r2SCAN + SOC predicts that MnCa3N3 (P63/m) has a local orbital moment on Mn for spin quantisation along the a axis of -0.001 Bohr magnetons. r2SCAN + SOC predicts that FeTi3C (Cmcm) has a MAE/V of 0.10 MJ/m³ and a magnetic anisotropy ΔE of 0.042 meV per magnetic atom. r²SCAN gives La2AuZn3 (Pmm2) a main component Vzz of the EFG tensor at Au of 45.5 ×10²¹ V/m², a ηQ(Au) of 0.22, a modulus of the gold nuclear quadrupole coupling e²Qq/h of 601 MHz and a max. NQR freq. (Au) of 303 MHz. r2SCAN+U gives NiSO4·H2O (C2/c) (at 300 K) a κ_lat of 5.8 W/m-K, a monoisotopic lattice thermal conductivity of 5.9 W/m-K, a phonon thermal conductivity for a grain size of 100 nm of 4.4 W/m-K, a lattice thermal diffusivity of 2.4 mm²/s and a specific-heat-weighted anharmonic phonon linewidth in percent of frequency of 1.8. r2SCAN+rVV10 predicts that Ge4As2Te7(0001) (R-3m)/BaTiF6(11-20) (R-3m) has an interfacial dipole shift of -0.10 eV. r2SCAN with HSE06 band edges gives germanium-site aluminum (Al_Ge) in Lu2Ge2O7 (lutetium pyrogermanate) (P-1) (site 2i at 0.3 0.33 0.73, in the growth that favours it most) (remark: further charges may be stable) a formation energy with the Fermi level at midgap of 0.81 eV. r²SCAN predicts that CrMn2Se3S (Cm) has a Mn rms displacement from equilibrium along a, ⟨u_a²⟩^(1/2), at 298 K of 0.100 Å, a √⟨u_b²⟩ of Mn at 298 K of 0.110 Å, a root-mean-square displacement of manganese along the c axis at 298 K of 0.104 Å, a Cr rms displacement from equilibrium along a, ⟨u_a²⟩^(1/2), at 298 K of 0.089 Å, a √⟨u_b²⟩ of Cr at 298 K of 0.088 Å and a root-mean-square displacement of chromium along the c axis at 298 K of 0.084 Å. r²SCAN gives largely disordered La on amorphous HfSiO4, with 2 O/nm² at the interface (remark: a learned potential made the glass) an unrelaxed Wad of 3.417 J m⁻². r²SCAN gives the 197Au Mössbauer spectrum of AuCo2Zr5 (I4/mcm) a ΔEQ(Au) of 0.45 mm/s, a main component Vzz of the EFG tensor at Au of 4.20 ×10²¹ V/m² and a ηQ(Au) of 0.00. r2SCAN+rVV10 predicts that Au2KRb3As2 (Pm) has a modulus of the gold nuclear quadrupole coupling e²Qq/h of 683 MHz and a max. NQR freq. (Au) of 342 MHz. r2SCAN + SOC gives TiMnB4 (P6/mmm) a MAE/V of -0.67 MJ/m³ and a magnetic anisotropy ΔE of -0.20 meV per magnetic atom. r2SCAN with HSE06 band edges predicts that titanium-site niobium (Nb_Ti) in cubic Ti3Zn2O8 (in the growth that favours it most) (remark: further charges may be stable) has a formation energy with the Fermi level at midgap of -1.22 eV. r²SCAN gives BaAu4Ge3 (P4/mmm) a main component Vzz of the EFG tensor at Au of 9.41 ×10²¹ V/m² and a ηQ(Au) of 0.15. r2SCAN+rVV10 shifted to the HSE06 gap predicts that Mo3WSe2S6 (P3m1) has a coefficient of direct absorption for 589 nm light of 6.9 per μm. r²SCAN gives Cd2CeLaAs2O2 (P4mm) a fully spin-polarised energy range at the top of the valence band of 0.68 eV and a CBM offset between the two spin channels of 0.33 eV. r2SCAN + SOC predicts that Ni3Cu3S8 (R-3m) has an orbital moment of Ni for c-axis magnetisation of 0.025 Bohr magnetons. r2SCAN+rVV10 with HSE06 band edges gives P4/nmm BiOF(001) on P-4m2 CdZnTe2(100) [zincblende (110)] (remark: this method missed its lab check) a conduction band offset ΔEc (positive if lower in CdZnTe2) of -0.18 eV. r²SCAN predicts that IrSrTeO6 (P312) has a root-mean-square displacement of oxygen along the c axis at 298 K of 0.096 Å and a root-mean-square displacement of oxygen perpendicular to the c axis at 298 K of 0.088 Å. r²SCAN gives the 197Au Mössbauer spectrum of AuPd3Ca4 (P4/mmm) a ΔEQ(Au) of -0.02 mm/s, a main component Vzz of the EFG tensor at Au of -0.23 ×10²¹ V/m² and a ηQ(Au) of 0.00. r²SCAN predicts that Pt2Sr2Ge (Fdd2) has a ηQ(Ge) of 0.42. r2SCAN+rVV10 predicts that Ga2BaSb2 (R-3m) has a main component Vzz of the EFG tensor at Ba of -0.08 ×10²¹ V/m², a ηQ(Ba) of 0.00, a modulus of the barium nuclear quadrupole coupling e²Qq/h of 0.436 MHz and a max. NQR freq. (Ba) of 0.218 MHz. HSE06 + SOC gives electrons in CaF2 (calcium fluoride) (Pnma) a maximum power factor per unit relaxation time (PF/τ) at 300 K of 3.0 ×10¹⁰ W/(m K² s), a maximum power factor per unit relaxation time (PF/τ) at 600 K of 8.6 ×10¹⁰ W/(m K² s) and a maximum power factor per unit relaxation time (PF/τ) at 900 K of 18 ×10¹⁰ W/(m K² s). r²SCAN gives Sn4Ir2Y3 (C2/m) a main component Vzz of the EFG tensor at Ir of 12.5 ×10²¹ V/m², a ηQ(Ir) of 0.65, a modulus of the iridium nuclear quadrupole coupling e²Qq/h of 247 MHz and a max. NQR freq. (Ir) of 132 MHz. HSE06 + SOC predicts that ZrGeTe4 (Cmc21) has a 300 K thermoelectric power (TEP) without doping of -33 μV/K. r²SCAN gives Co2KSe3 (P21/m) (remark: With all its spins parallel, the crystal lies 36 meV per spin above this order in r2SCAN, which is far more than in the model. So its spins don't follow the model, and none of these values can be relied on) a Curie-Weiss temperature θCW of 238 K. HSE06 + SOC gives VCu3TeS3 (R3m) a thermopower of the undoped material at 900 K assuming DOS-proportional scattering of 841 μV/K. r2SCAN + SOC gives FePd6Pt2 (P42/mnm) an orbital moment of Fe for c-axis magnetisation of 0.073 Bohr magnetons, an orbital moment of Pt for c-axis magnetisation of 0.153 Bohr magnetons, a local orbital moment on Fe for spin quantisation along the a axis of 0.080 Bohr magnetons and a local orbital moment on Pt for spin quantisation along the a axis of 0.135 Bohr magnetons. r2SCAN + SOC gives SnFe3Ta2 (P63/mmc) a MAE/V of 1.40 MJ/m³ and a magnetic anisotropy ΔE of 0.26 meV per magnetic atom. r2SCAN + SOC predicts that electrons in KAuCl4 (potassium tetrachloroaurate(III)) (P21/c) has a Seebeck coefficient (1e+21 cm⁻³ doping, 600 K) of -95 μV/K. r2SCAN+rVV10 gives BaTiO3(11-20) (R3m)/RbNdO2(10-14) (R-3m) an interfacial dipole shift of 1.47 eV. r²SCAN gives PtCaBa3 (P41) a main component Vzz of the EFG tensor at Pt of -8.61 ×10²¹ V/m² and a ηQ(Pt) of 0.81. r²SCAN gives the 197Au Mössbauer spectrum of CuAu (C2/m) a ΔEQ(Au) of 0.68 mm/s, a main component Vzz of the EFG tensor at Au of 6.15 ×10²¹ V/m² and a ηQ(Au) of 0.54.